DFT results

compound  system  method  remark  Zr 3d5/2 binding energy (referenced to the vacuum level of the adsorbate-free surface, calibrated to one measured line) [eV]
hydroxylated (-111) face of monoclinic-phase ZrO$_2$ bearing 4.5 bridging OH groups per square nanometer  Zr atom (bonded to 3 N and 2 C, and to 2 O of the surface) of intact adsorbed ZrCp(NMe2)3, coverage 0.75 per nm²  r2SCAN ΔSCF on r2SCAN+rVV10 geometries  its lab check passed, but had no case like this; partly dissociated, with a bond stretched by over 18%; its calibration, in a metal, may not carry over; a bond of the surface opens; less sure for a transition metal in a compound  185.69